Simulation summary

compound, case, functional, remark, ΔE_B(Cl 2p3/2) relative to Si-bonded Cl in Si2Cl6 gas [eV]
"dried amorphous SiO2, with strained, exposed Si and 1.4 free OH per nm²", "Cl atom (bonded to Si of the surface) of reacted Si2Cl6 (split into Cl5Si2 (on O) and Cl (on Si)), coverage 0.69 per nm²", HSE06 ΔSCF on r2SCAN+rVV10 geometries, "not checked against measurements; one small patch, and a learned potential made the glass; the surface is metastable, as it has a lower form; other products may be lower", -0.54